Computed values

According to HSE06, a gallium-on-silicon substitution (Ga_Si) in 3C-silicon carbide [No. 216] has a shortest Ga–C bond length, q = 0 of 1.98 Å and an off-centre displacement of the Ga atom at charge 0 of 0.04 Å.